DFT results

rhombohedral In6AlP5Sb2 (space group R3m) ((0001) in-plane biaxial strain of -2.4%) was studied in MACE-MPA-0+D3(BJ) (machine-learned potential), where its E_strained − E_unstrained equals 10.76 meV atom⁻¹ and its average in-plane normal stress (+ tensile, − compressive) equals -2.628 GPa.

hexagonal TlCuO2 (space group P63/mmc) ((0001) in-plane biaxial strain of +1.5%) was studied in SevenNet-l3i5 (machine-learned potential), where its E_strained − E_unstrained equals 2.748 meV atom⁻¹ and its average in-plane normal stress (+ tensile, − compressive) equals 1.811 GPa.

Within PET-OMat-S+D3(BJ) (machine-learned potential), SiO2 (space group P1) (-1% uniaxial strain along [100]) is found to have an E_strained − E_unstrained of 0.553 meV atom⁻¹ and a uniaxial normal stress (compression negative) of -1.014 GPa.

orthorhombic Pd5Zn3 (space group Cmmm) ((010) in-plane biaxial strain of +1.5%) was studied in PET-MAD-S 1.6 (machine-learned potential), where its E_strained − E_unstrained equals 3.420 meV atom⁻¹ and its average in-plane normal stress (+ tensile, − compressive) equals 2.501 GPa.

tetragonal ordered Hf0.5Ti0.5Ag5 (space group I4/mmm) (-0.5% uniaxial deformation along [001]) was studied in MACE-MPA-0 (machine-learned potential), where its E_strained − E_unstrained equals 0.049 meV atom⁻¹ and its uniaxial normal stress (compression negative) equals -0.181 GPa.

Within DFT (PBEsol), L12 PdCu3 (-0.75% uniaxial deformation along [110]) is found to have an E_strained − E_unstrained of 0.423 meV atom⁻¹ and a uniaxial normal stress (compression negative) of -1.386 GPa.

Within DFT (PBEsol), triclinic CaGe2O5 (space group P-1) ((010) in-plane biaxial strain of +1%) is found to have an E_strained − E_unstrained of 1.843 meV atom⁻¹ and an average in-plane normal stress (+ tensile, − compressive) of 2.654 GPa.

Within MACE-MPA-0 (machine-learned potential), trigonal Nb2C (space group P-3m1) ((10-10) in-plane biaxial strain of +0.75%) is found to have an E_strained − E_unstrained of 1.563 meV atom⁻¹ and an average in-plane normal stress (+ tensile, − compressive) of 2.351 GPa.

Within DFT (PBEsol), Zr3Ru2Pt (space group P4/mmm) (+1% biaxial strain in the (001) plane) (remark: doubtful) is found to have an E_strained − E_unstrained of 2.591 meV atom⁻¹.

Within PET-OMAD-S (machine-learned potential), alpha-Y2Si2O7 (+1% uniaxial deformation along [001]) is found to have an E_strained − E_unstrained of 0.505 meV atom⁻¹ and a uniaxial normal stress (compression negative) of 1.371 GPa.

rhombohedral Zn2SbTi3O8 (space group R-3m) ((10-10)-plane biaxial strain: +2%, cell clamped out of plane) was studied in hybrid DFT (HSE06) (remark: doubtful: the cells may differ in a second way, such as a distortion that only some of them made, so their differences needn't come from the stated change), where its E_strained − E_unstrained equals 5.651 meV atom⁻¹ and its average in-plane normal stress (+ tensile, − compressive) equals 5.519 GPa.

Within DFT (r2SCAN), tetragonal ordered HfIrCoIn0.5Ga0.5 (space group P-4m2) ((001) in-plane biaxial strain of +2%) (remark: doubtful) is found to have an E_strained − E_unstrained of 13.06 meV atom⁻¹.

cubic WS3 (space group Pm-3m) (+0.5% uniaxial deformation along [111]) was studied in DFT (r2SCAN) (remark: doubtful: the k-mesh, or the interpolation on it, may be too coarse), where its E_strained − E_unstrained equals 0.147 meV atom⁻¹ and its uniaxial normal stress (compression negative) equals 0.387 GPa.

L12 TiPd3 ((111) in-plane biaxial strain of +1.2%) was studied in DFT (PBEsol), where its E_strained − E_unstrained equals 5.054 meV atom⁻¹ and its average in-plane normal stress (+ tensile, − compressive) equals 4.700 GPa.

orthorhombic Ti2Co3NiAl10 (space group Amm2) (-0.8% uniaxial deformation along [010]) was studied in MACE-MPA-0 (machine-learned potential), where its E_strained − E_unstrained equals 0.573 meV atom⁻¹ and its uniaxial normal stress (compression negative) equals -1.683 GPa.

orthorhombic TaW3Se8 (space group Pmm2) ((010) in-plane biaxial strain of -1.6%) was studied in r²SCAN+D3(BJ), where its E_strained − E_unstrained equals 7.999 meV atom⁻¹ and its average in-plane normal stress (+ tensile, − compressive) equals -3.950 GPa.

Within PET-OMat-S (machine-learned potential), WB4 (space group Immm) (+1.12% shear strain between [100] and [010]) is found to have an E_strained − E_unstrained of 0.841 meV atom⁻¹ and a shear stress of 2.761 GPa.

Within DFT (r2SCAN), trigonal Ga2AlN3 (space group P3m1) ((0001)-plane biaxial strain: +2%, cell clamped out of plane) is found to have an E_strained − E_unstrained of 13.09 meV atom⁻¹ and an average in-plane normal stress (+ tensile, − compressive) of 9.293 GPa.

Cs4RbCuSb2 (space group R-3m) (+2% uniaxial strain along [1-100], other dimensions held) was studied in DFT (r2SCAN), where its E_strained − E_unstrained equals 1.168 meV atom⁻¹ and its uniaxial normal stress (compression negative) equals 0.452 GPa.

rhombohedral Fe3CoSi4 (space group R3) ((0001) in-plane biaxial strain of +1.2%) was studied in MACE-MPA-0 (machine-learned potential), where its E_strained − E_unstrained equals 3.867 meV atom⁻¹ and its average in-plane normal stress (+ tensile, − compressive) equals 4.718 GPa.

Within PET-MAD-S 1.6 (machine-learned potential), Hf3Zr3CoBi2 (space group P-62m) (+1% biaxial strain in the (0001) plane, other dimensions held) is found to have an E_strained − E_unstrained of 3.443 meV atom⁻¹ and an average in-plane normal stress (+ tensile, − compressive) of 2.500 GPa.

Li4NCl (space group R-3m) (+1.5% biaxial strain in the (10-10) plane) was studied in DFT (PBEsol), where its E_strained − E_unstrained equals 1.185 meV atom⁻¹ and its average in-plane normal stress (+ tensile, − compressive) equals 1.335 GPa.

trigonal ordered WSe1.25Te0.75 (space group P3m1) ((0001) in-plane biaxial strain of +2%) was studied in rev-vdW-DF2, where its E_strained − E_unstrained equals 9.323 meV atom⁻¹ and its average in-plane normal stress (+ tensile, − compressive) equals 3.490 GPa.

Within DFT (r2SCAN), NaLa2TaO6 (space group P21/c) (-0.5% biaxial strain in the (001) plane) is found to have an E_strained − E_unstrained of 0.522 meV atom⁻¹ and an average in-plane normal stress (+ tensile, − compressive) of -1.045 GPa.